First-principles data

According to LDA, polar o-HfO₂ with 3.12% of the cations replaced by Ba and 1.56% of the O sites left vacant as compensation (film orientation (111), biaxial strain -2%, alloy model: one Hf₃₁BaO₆₃ SQS, domain state: single, tensor axes: 1 = long axis, 3 = P direction from the fluorite reference) (remark: not checked against measurements) has a piezoelectric charge constant d33,f of a clamped film, perpendicular to the film plane of -2.95 pm/V.